Simulation summary

formula & symmetry & system & method & result \\
\hline
gallium monoarsenide & - & Ga-site Si (Si_Ga) & DD-RSH-CAM & distance from the Si atom to its nearest neighbour, As (charge +1) 2.39 Å; displacement of the Si atom from the lattice site (charge +1) 0.00 Å \\
ordered In₀.₇₅Al₀.₂₅As & P4̄3m & Si in an interstitial position (Siᵢ), alloy with ordered site occupancies & HSE06 & distance from the Si atom to its nearest neighbour, As (charge +2) 2.54 Å \\